Formula	Space group	System	Functional	Result
CsInI₂	P3̄m1	(101̄0) face, d_slab = 4.5 Å	r2SCAN	ionization potential 5.25 eV
WMoS₄	Pmma	nanosheet, layer count 1	PBE+D3(BJ)	ionization potential 5.81 eV
Mg₃NiF₈	P2/m	oxygen-for-fluorine substitution (site 2 of 4), with 6.25% oxygen	PBEsol	lattice constant a 4.630 Å; lattice constant b 3.061 Å; lattice constant c 9.282 Å; mean distance from the doped site to its 3 nearest neighbours 1.992 Å; change in volume per atom 0.464 %
Cu₆SeS₅	P3m1	-	PBE	density of states within about 0.4 eV of the Fermi level 0.349 states/eV per atom